DFT results

monoclinic TaAlO₃(001) (space group No. 12) by the study of adsorption in HSE06+D4 (starting from r²SCAN's structures) -> ΔE_ads of H (HSE06-D4) -0.88 eV
cubic Pt₂Sr (space group No. 227) by DFT (r2SCAN) -> mass per unit volume 13.27 g cm⁻³, energy relative to competing phases -74 meV per atom, cohesive energy (E_coh) 5.33 eV/atom, DOS(EF) 0.67 per eV per atom [experiment: density = 13.65 g/cm³ (Cu2Mg type (C15))]
ScGeTe4 (space group Cmc21) by r²SCAN+rVV10 -> elongation of the equilibrium crystal shape 1.67, equilibrium morphology flatness 1.49, surface area fraction of the dominant form on the equilibrium crystal shape 34 %, area-weighted mean surface energy from the Wulff construction 0.302 J m⁻², formation energy ΔEf for a 5 nm crystallite -0.493 eV/atom, sphericity of the Wulff shape 0.86
monoclinic VHgAgO₄ (space group No. 5) by DFT (r2SCAN) -> formation enthalpy -1.42 eV/atom
tetragonal ZrMgN₂ (space group No. 141), vacancy: N by r²SCAN, with the LDA for the positron -> defect-free positron lifetime τ_bulk 129 ps, normalized positron density integrated over a sphere of radius 2 Å centered on the N vacancy 23 %
orthorhombic MgLaCsTe₃ (space group No. 63) by DD-r²SCANH with spin-orbit coupling -> calculated E_gap 2.87 eV
AgZn2GaS4 (space group I-42m), (102) surface by r²SCAN+rVV10 -> ionisation energy 6.06 eV
Bi4TeS5 (space group Cm) by r²SCAN+rVV10 -> K0 31 GPa